Within r2SCAN, CaTiSeO6 in P-31c is found to have an effective mass of holes in the a–b plane of 5.3 m_0 and a hole effective mass along c of 7.8 m_0. Within r2SCAN+rVV10, Sn3AsTe2 in C2/c is found to have an electronic DOS at the Fermi energy of 0.47 per eV per atom.